DFT results

gas-phase reaction HCl + Si(NH2)3 → H + SiCl(NH2)3, second reactant: a molecular model of a K centre, which is a threefold Si with an unpaired electron; surface modeled: silicon nitride by ωB97X-D3(BJ) → entropy of the doublet transition state relative to the separated reactants at 298 K and 1 bar -138.9 J/(mol K), zero-point energy of the doublet transition state relative to the separated reactants -2.6 kJ mol⁻¹
the gas-phase abstraction IrCl3 + CH3 → IrCl2 + CH3Cl by ωB97X-D3(BJ) → activation entropy at 298 K and 1 bar (from separated reactants, quartet path) -142.6 J/(mol K), zero-point contribution to the activation enthalpy (from separated reactants, quartet path) 12.1 kJ/mol
bimolecular oxidative-addition reaction between Co(CO)₃(g) and SiH₂Cl₂(g) producing Co(SiH₂Cl)Cl(CO)₃(g) by ωB97X-D3(BJ) → entropy of the doublet transition state relative to the separated reactants at 298 K and 1 bar -168.9 J/(mol K), zero-point energy of the doublet transition state relative to the separated reactants 2.7 kJ mol⁻¹
gas-phase protolysis WH2Cp2 + N2H4 → WH2(NH2NH)Cp + CpH by ωB97X-D3(BJ) → singlet TS entropy relative to isolated reactants (T = 298 K, p = 1 bar) -164.6 J/(mol K), ΔZPE‡ (singlet, relative to separated reactants) -9.8 kJ mol⁻¹
bimolecular oxidative-addition reaction between Ru(C₆H₆)(g) and H₂O(g) producing RuH(C₆H₆)(OH)(g) by ωB97X-D3(BJ) (ωB97X-V for some structures) → singlet TS entropy relative to isolated reactants (T = 298 K, p = 1 bar) -137.2 J/(mol K), ΔZPE‡ (singlet, relative to separated reactants) -2.1 kJ mol⁻¹
bimolecular gas-phase insertion step SiH₂ + WF₆ → W(SiH₂F)F₅ by ωB97X-D3(BJ) → singlet TS entropy relative to isolated reactants (T = 298 K, p = 1 bar) -122.6 J/(mol K), ΔZPE‡ (singlet, relative to separated reactants) 8.3 kJ mol⁻¹
gas-phase reaction CH3C(O)OH + cyclo[OSiH2OSiH2] → CH3C(O)OSiH2OSiH2OH, second reactant: a molecular model of a siloxane ring of two Si; surface modeled: silica by ωB97X-D3(BJ) → singlet TS entropy relative to isolated reactants (T = 298 K, p = 1 bar) -168.5 J/(mol K), ΔZPE‡ (singlet, relative to separated reactants) 0.1 kJ mol⁻¹
the gas-phase ligand exchange RhCp(CO)2 + AlH3 → RhH(CO)2 + AlH2Cp by ωB97X-D3(BJ) → singlet TS entropy relative to isolated reactants (T = 298 K, p = 1 bar) -157.1 J/(mol K), ΔZPE‡ (singlet, relative to separated reactants) 7.3 kJ mol⁻¹